DFT results

At the r2SCAN level, the Ni_Al defect in alpha-aluminum(III) oxide (μ_tot(q = +1) = 0 μB, μ_tot(q = 0) = 1 μB) (remark: such energies were too low in their lab check) shows a vertical transition energy for radiative electron capture, initial charge state +1 of 4.79 eV, a vertical electron photoionization energy of the defect in charge state 0 of 6.87 eV, a photon energy of vertical emission on hole capture at charge 0, if radiative of 0.28 eV and a vertical absorption energy for exciting a valence band electron to the defect at charge +1 of 2.36 eV.
At the PBEsol on HSE06 geometries level, Hf_Zr-Mg_Zr in monoclinic zirconium(IV) oxide [P21/c, No. 14] (charge -1, spin 1/2, about C1 symmetry, nucleus: Zr with 7 O at 2.03 to 2.25 Å, 2.2 Å from the atom with the most spin) (remark: this charge is never the stable one; the isotropic part is numerically unsure by about 3 MHz; the isotropic part lacks core polarization) shows an a_iso(⁹¹Zr) of 9.36 MHz.
According to harmonic transition-state theory on optB88-vdW//rev-vdW-DF2, the reaction Ru(Me-amd)* + H* → Ru* + HMe-amd* on Al/Ru-terminated RuAl(110) (HMe-amd: N,N'-dimethylacetamidine, Me-amd: N,N'-dimethylacetamidinate) (remark: the same calculation in rev-vdW-DF2 missed its lab check on barriers; the saddle is only one stage's, and another may be higher; DFT didn't follow the whole path) has a log10 of the forward rate constant in s⁻¹ at 200 °C, per site at unit coverages of -8.3, a log10 of the forward rate constant in s⁻¹ at 300 °C, per site at unit coverages of -4.9, a log10 of the forward rate constant in s⁻¹ at 400 °C, per site at unit coverages of -2.5 and a log10 of the reverse reaction rate per site in s⁻¹ at unit coverages and 300 °C of 3.3.
At the r2SCAN level, an In atom (bonded to 6 O; 3.74 Å from the defect) at an O vacancy holding one H (charge +1; as H on metal; the missing O was bonded to 3 In; nearest metals In at 2.0 Å, In at 2.3 Å, In at 2.3 Å, Zn at 3.0 Å and In at 3.4 Å) in amorphous In-Zn-O with In:Zn = 5:1 (remark: not checked against measurements; a learned potential made the glass; without the cell's charged background, about 0.2 eV higher per unit of positive charge; with the core hole its sign may differ) shows an initial-state ΔBE(In 1s) vs. the In mean in the defect-free film of -0.27 eV and an initial-state contribution to the In 1s binding energy shift, referenced to the same atom with no defect present of 0.11 eV.
At the r²SCAN ΔSCF level, a Ga atom (with a share of the trapped electrons; neighbours O at 1.90, 1.92 and 1.96 Å; nearest metal Zn at 2.43 Å; 3.41 Å from the defect) at interstitial H (charge -1; as a hydroxyl; nearest metals Ga at 2.5 Å, Zn at 2.5 Å, In at 3.0 Å, In at 3.0 Å and Ga at 3.0 Å) in amorphous In-Ga-Zn oxide (In:Ga:Zn = 1:3:6) (remark: not checked against measurements; a learned potential made the glass; it may ionize in a larger cell; metals trap two of the electrons, and in HSE06 such forms are almost never as stable as charge +1; without the cell's charged background, about 0.2 eV higher per unit of positive charge) shows a ΔBE(Ga 2p) relative to the Ga mean in the defect-free film of -0.83 eV.
According to HSE06 on r²SCAN geometries, an O atom (bonded to 1 In, 1 Ga and 2 Zn; 3.27 Å from the defect) at interstitial H (charge +1; as a hydroxyl; nearest metals Zn at 2.4 Å, Zn at 2.4 Å, Zn at 2.5 Å, In at 2.7 Å and Zn at 2.8 Å) in non-crystalline In–Ga–Zn oxide with [In]:[Ga]:[Zn] = 1:1:2 (remark: such values missed their lab check; a learned potential made the glass; includes a lasting rearrangement of the glass) has a C_Q(¹⁷O) of 3.54 MHz.
At the LDA level, monolayer In2Se2Te in the α-In2Se3 structure with atomic sequence Se–In–Se–In–Te from bottom to top (relative to the polar form with its fourfold metal at the bottom, AbCaB form (both metals sixfold, middle anion centred), on the polar lattice) (remark: not checked against measurements; rough, as the gap is nearly or fully closed; the gap closes away from the polar form, so it's sensitive to the k-mesh) shows a total energy minus that of the polar structure of 111.67 meV per 5-atom cell.
According to optB86b-vdW on r²SCAN geometries, Nb migration by the interstitial mechanism in Ta5N6 [P63/mcm] (remark: not checked against measurements; may be a little too low, as the path may rely on the cell's periodic images) has a migration energy in the (001) plane of 4.23 eV, an upper bound on the barrier to 3D long-range migration, E_m of 6.56 eV and a dissolution energy of Nb at the rate-limiting saddle point (reference: bulk niobium) of 5.40 eV.
At the LAK on r²SCAN geometries level, an O atom (bonded to 1 Ga and 3 Zn; 3.10 Å from the defect) at an O vacancy holding one H (charge +1; as H on metal; the missing O was bonded to 1 Ga and 3 Zn; nearest metals Ga at 1.9 Å, Zn at 2.0 Å, Zn at 2.5 Å, Zn at 2.6 Å and Zn at 3.5 Å) in amorphous Ga-Zn-O with Ga:Zn = 1:2 (remark: such values missed their lab check; a learned potential made the glass) shows a C_Q(¹⁷O) of -2.74 MHz.
According to PBEsol on r²SCAN geometries, vacancy-assisted Ga migration in niobium nitride (Nb4N3) [I4/mmm, No. 139] (substitutional on the Nb site, paired with a Nb vacancy, chemical potentials limited by the elemental phases or spontaneous vacancy formation, competing compounds neglected) (remark: the same calculation in r2SCAN missed its lab check; diffusion in real samples may be far faster) has a Nb-rich activation energy for diffusion via equilibrium vacancies of 5.41 eV and a N-rich activation energy for diffusion via equilibrium vacancies of 3.37 eV.
According to PW6B95-D3(BJ)//ωB97X-D3(BJ), the product complex for the gas-phase ligand-exchange reaction RuH(O)F3 + BH3 → RuH2(O)F2 + BH2F (singlet state) (remark: not checked against measurements; a species has a lower, rearranged form) has an enthalpy relative to the separated reactants at 298 K of -212.9 kJ/mol.
At the RPBE at r²SCAN's lattice level, C_O-H_i in hafnium(IV) oxide (HfO2) [Pca21, No. 29] (charge +1, at a 3-fold site of O, C1 symmetry, local vibrational mode: the 3rd highest of 4, a bend or wag of H across its bond to C) shows a harmonic frequency of 873 cm-1.
At the TASK level, an As monovacancy near the interface of Al2O3-capped, Ga-terminated GaAs(001) (1.7 Å into the GaAs from interface 1, the upper cation-terminated (001) face of GaAs against Al2O3, site bonded to 4 Ga) (remark: one site in one model; the defect moves or rebonds away from this site; includes a wider rearrangement of the stack; not converged with the cell's size; the same calculation in HSE06 missed its lab check) shows an effective correlation energy U_eff at charge state -1 of 0.29 eV and an effective correlation energy U_eff at charge state -2 of -0.39 eV.
According to DD-PBE0, O interstitial in an amorphous Ga-Zn mixed oxide (Ga:Zn = 1:1 by moles of metal) (site whose relaxed q = 0 state is a peroxy group, bonds in Å: first O to Ga 1.93 and Zn 2.02, second O to Zn 1.96 and 1.96) (remark: a learned potential made the glass; not checked against measurements, and a related check on crystals missed; one site in one model; may include the glass's own relaxation) has a (0/2−) transition level below the conduction band of 1.95 eV and a (0/2−) transition level above the valence band of 2.46 eV.
According to ωB97M-V/SMD//B3LYP-D4, the second transition state of In-N bond rupture in the wet etching of InN by aqueous HF2⁻ (cluster model InF2(H2O)-NHIn(OH)2(H2O)) (3 further explicit waters, etchant at 1 mol/L, a path on which the metal first binds the new group; at this point: In-N breaks and H transfer) has a Wiberg bond index of the In–N bond to the leaving group of 0.11, an IAO charge on the central In atom of 1.63 e and a partial charge on the leaving nitrogen from intrinsic atomic orbital analysis of -1.03 e.
According to LAK on r²SCAN geometries, AlSb (space group F-43m) doped with 5.4×10²⁰ cm⁻³ Cd occupying 3.12% of the Al sublattice (periodically repeated neutral impurity, at the pure host's r2SCAN+rVV10 lattice constants, SOC not included) (remark: not checked against measurements) has an E_V − E_F of 0.160 eV and an E_C − E_F of 1.730 eV.
At the PBEsol on HSE06 geometries level, Cr on Zn's site in wurtzite ZnO [P63mc] (charge +1, spin 3/2, about Cs symmetry, nucleus: Zn with 4 O at 1.95 to 2.03 Å, 3.29 Å from the atom with the most spin, mean of 2 alike) shows a zinc-67 nuclear quadrupole coupling constant (NQCC) of 11.9 MHz and an atomic spin population (Voronoi partitioning) of 0.007 electrons.
At the r²SCAN-D4//ωB97X-D3(BJ) level, the gas-phase ion-pair formation e⁻ + AlMe2(iPr-amd) → AlMe(iPr-amd)⁺ + CH3⁻ + e⁻ (iPr-amd: N,N'-diisopropylacetamidinato) (remark: not checked against measurements) shows a 0 K thermochemical threshold energy of 8.43 eV.
According to r²SCAN+rVV10, the reaction W-O + HCl → W-Cl + H-O of one molecule with one W-O bond in amorphous WO3 (at one 1.93 Å bond picked as typical, with the attacked W bonded to 6 O, and the leaving O to 2 W at an angle of 109° to the bond) (remark: barely checked against measurements; a learned potential made the glass; its cells are open ones, with large voids; probably about 0.2 eV too low, to judge by coupled cluster on molecules; the search is unsure in glasses with a metal; the attacked bond doesn't fully break) has a saddle-point energy (isolated molecule + pristine glass taken as zero) of 0.53 eV and a ΔE‡ relative to the molecule's lowest minimum beside the bond of 0.99 eV.
At the HSE06-D3(BJ)//r²SCAN+rVV10 level, the reaction Sn* + 4 F* + Hdmae(g) → Sn vacancy + SnF3(dmae)(g) + HF(g) (dmae = 2-dimethylaminoethoxide) at a top Sn atom (originally bonded to 6 F) on SnF4(001) (1.65 nm² slab cell) (remark: r2SCAN+rVV10 missed its lab check on which materials etch) shows a total reaction energy per atom removed of 3.25 eV.
According to r2SCAN, an extra Br atom in amorphous Ta36Si14N50 (in one cell, at the highest saddle of the easiest endless path, with nearby atoms Si 2.23, Si 2.27, Ta 2.72, Ta 2.88, Ta 3.35, Ta 3.38, Ta 3.40 Å away, without zero-point energy) (remark: not checked against measurements; one hop may have a higher saddle; an unconverged hop may be higher; for H in metallic glasses such barriers are mostly above the measured ones; a learned potential made the glass) has a per-atom activation energy of the permeation coefficient with Br2 gas as the reference state of 3.91 eV.
According to r²SCAN+rVV10, a loss peak (mostly the Ge-H stretch of GeH bonded to three Si) in the infrared difference spectrum (after less before, reacting groups only, field normal to the surface, 20 cm-1 line width) of the step H* + H* → H2(g) (at two top atoms that face each other across a trough (Ge-H and Ge-H)) on (110)-oriented Si with H surface termination (1.3 nm² per periodic cell) (remark: the product may have lower forms) has a harmonic vibrational frequency of 2068 cm-1.
At the harmonic transition-state theory on rev-vdW-DF2 level, HF* dissociation to F* + H* on F-precovered (17.7 nm⁻²) Si-terminated Mo3Si(110) (slab cell with a surface area of 1.35 nm²) (remark: this method missed its lab check on clean surfaces' barriers; the surface itself rearranges; the barrier may be too high, as the path starts above the reactants' lowest state; the layer rearranges into a higher form than its reference, and a lower one may exist) shows a log10 of the forward rate constant in s⁻¹ at 200 °C of -9.2, a log10 of the forward rate constant in s⁻¹ at 300 °C of -5.8 and a log10 of the forward rate constant in s⁻¹ at 400 °C of -3.4.
At the ωB97M-V//r²SCAN+rVV10 level, the etch step (*NH)3SiF + HF(g) + HF(g) → (*NH)2SiF2 + *NH2 + HF(g) (HF breaking the Si-N back bond, with a second HF as the proton's relay; NH in place of three of the site's O neighbours) on hydroxylated α-cristobalite SiO2(101) with 4.9 single silanols per nm² (1.63 nm² slab cell) (remark: r2SCAN+rVV10 missed its lab check on barriers; a higher saddle may lie on the way; the saddle covers only a later part of the step; the saddle covers only part of the step) shows a reverse barrier height referenced to the adsorbed products of 0.38 eV.
According to r2SCAN, P_In-V_In in zinc-blende indium monophosphide [F-43m, No. 216] (charge -1, Cs symmetry, local vibrational mode: the 5th highest of 10 found about its light atoms, mostly of atoms other than the defect's P, in a phonon gap) (remark: its lab check passed, but had no case like this; further local modes may be missing) has a harmonic frequency of 275 cm-1.
According to PBEsol, substitutional Sb on the Ta site at the 1/2⟨111⟩ edge dislocation in elemental tantalum (Ta) [Im-3m, No. 229] (b = 1/2⟨111⟩, ξ ∥ ⟨112⟩, (110) glide plane, defect repeated periodically every 8.0 Å along the line) has a shortest bond length of Sb at the dislocation core of 2.83 Å, a Löwdin atomic charge of Sb at the dislocation core of -0.01 e, a core-centre distance of the minimum-energy site of 1.9 Å and a percentage excess in Voronoi volume at its preferred site in the pristine core of 11.5 %.
According to LAK on r²SCAN geometries, BAs (F-43m) with 6.25% of the B atoms replaced by Ge (2.3×10²¹ cm⁻³) (periodically doped with neutral impurities, r2SCAN cell parameters from before doping, excluding SOC) (remark: not checked against measurements) has a folding-corrected band slope dE/dk at the Fermi surface relative to the undoped band's of 1, a Bloch character of the unfolded band at the Fermi energy of 88 %, a Ge band character at E_F of 9.5 % and a Fermi-surface band character from the original atom on the dopant site, before substitution of 2.7 %.
According to HSE06, Si_W–V_S complex in free-standing monolayer 2H-WS2 (remark: not checked against measurements) has a formation energy when neutral (from diamond-structure Si, bcc W and α-S) of 5.69 eV.
At the HSE06 level, the Hf_Al defect in wurtzite aluminium nitride [P63mc, No. 186] (charge -1, spin 1, about Cs symmetry, nucleus: Al with 4 N at 1.81 to 1.90 Å, 3.24 Å from the atom with the most spin, mean of 2 alike) (remark: the ground state is unsure; the isotropic part lacks core polarization) shows a principal ²⁷Al hyperfine coupling of smallest magnitude of 36.3 MHz, an intermediate-magnitude principal component of A(²⁷Al) of 36.6 MHz and a largest-magnitude principal component of A(²⁷Al) of 41.4 MHz.
At the HSE06//r²SCAN+rVV10 level, a single Ir atom adsorbed on monolayer 1T-ZrS2 (remark: the same calculation in r2SCAN+rVV10 missed its lab check on barriers) shows a surface migration energy by the hopping mechanism, easiest direction of 0.552 eV.
According to HSE06, Cl on O's site in amorphous In-Zn oxide (In:Zn = 1:3) (mean over sites) (remark: a learned potential made the glass; not checked against measurements; a lower hop is often missed; one hop doesn't show how mobile it is) has a minimum E_a for a single Cl hop (q = +1) of 1.97 eV.
According to harmonic transition-state theory on r²SCAN+rVV10//rev-vdW-DF2, the elementary step Al(C2H5)3I* → Al(C2H5)2I* + C2H5* over Al/Cu-terminated CuAl2(101) (θ phase) (remark: the same calculation in rev-vdW-DF2 missed its lab check on barriers; a bond is so stretched that an adsorbate may be little more than its pieces; the surface itself rearranges; the barrier may be too low, as DFT didn't follow the whole path) has a log10 of the reverse reaction rate per site in s⁻¹ at unit coverages and 300 °C of -3.3.